Simulation summary

Formula, Case, Theory, Result
an intermediate of the gas-phase reaction Hf(CH3)2Cp2 + HOSiH2OSiH2OH → Hf(OSiH2OSiH2OH)(CH3)2Cp + CpH, "singlet, whose only reacting bonds are the old H-O and the new H-C; path: direct proton transfer from the second OH; second reactant: a molecular model of a pair of neighbouring silanols; surface modeled: silica", ωB97X-D3(BJ), hafnium–oxygen distance for the bond that the reaction forms 2.54 Å; bond order (Mayer) of the Hf–O bond formed on going from reactants to products 0.21; hydrogen–carbon distance for the bond that the reaction forms 1.11 Å; bond order (Mayer) of the H–C bond formed on going from reactants to products 0.90; hydrogen–oxygen distance for the bond that the reaction forms 2.93 Å; bond order (Mayer) of the H–O bond formed on going from reactants to products 0.00
"IM2 (aqueous Hf–O cleavage by HF2⁻, Hf(OH)3-OHf(OH)3 cluster model of HfO2)", "4 further explicit waters, etchant at 1 mol/L, a path on which the metal first binds the new group; at this point: with the bond whole and a new group other than water on the metal", B3LYP-D4/C-PCM, interatomic distance r(Hf-O) for the bond to the departing group 2.139 Å